{"compound": "α-quartz SiO2", "space_group": "P3221", "system": "interstitial O next to interstitial O, charge -2", "method": "r²SCAN", "Bader charge on a single O atom at 3.4 Å from the defect centre [e]": -1.61, "⟨q_Bader⟩ over 3 O atoms at 3.5 Å from the defect centre [e]": -1.61, "Bader charge on a single O atom at 4.7 Å from the defect centre [e]": -1.60}